r2SCAN meta-GGA gives TcO3 in P4/nmm, No. 129 a formation energy of -1.4 eV per atom.

r2SCAN+U+rVV10 gives CoO(OH) in P2_1/c, No. 14 a formation energy of -1.2 eV per atom.